DFT results

Calculations on MnNiPtIn (F-43m) with r2SCAN meta-GGA yield a reflectance at 450 nm of 45 %, a reflectance at 550 nm of 49 %, a reflectance at 633 nm of 46 % and a reflectance at 650 nm of 47 %.

With r2SCAN meta-GGA, we obtain for Zr4PS5 (C2/m) a reflectance at 450 nm of 28 %, a reflectance at 550 nm of 37 %, a reflectance at 633 nm of 35 % and a reflectance at 650 nm of 35 %.

Calculations on ScCo4P2 (P42/mnm) with r2SCAN meta-GGA yield a reflectance at 450 nm of 49 %, a reflectance at 550 nm of 52 %, a reflectance at 633 nm of 58 % and a reflectance at 650 nm of 59 %.

Calculations on Y3MgRhPt2Zn2 (Amm2) with r2SCAN meta-GGA yield a reflectance at 450 nm of 46 %, a reflectance at 550 nm of 45 %, a reflectance at 633 nm of 61 % and a reflectance at 650 nm of 62 %.

Calculations on AuSnSe2 (R-3m) with r²SCAN+rVV10 yield a reflectance at 450 nm of 28 %, a reflectance at 550 nm of 28 %, a reflectance at 633 nm of 30 % and a reflectance at 650 nm of 31 %.

With r²SCAN+rVV10, we obtain for BaSnBi (Immm) a reflectance at 450 nm of 44 %, a reflectance at 550 nm of 40 %, a reflectance at 633 nm of 40 % and a reflectance at 650 nm of 40 %.

With r2SCAN meta-GGA, we obtain for Li2AgSn (F-43m) a reflectance at 450 nm of 28 %, a reflectance at 550 nm of 11 %, a reflectance at 633 nm of 80 % and a reflectance at 650 nm of 83 %.

Calculations on ScSn (Cmcm) with r2SCAN meta-GGA yield a reflectance at 450 nm of 46 %, a reflectance at 550 nm of 40 %, a reflectance at 633 nm of 45 % and a reflectance at 650 nm of 46 %.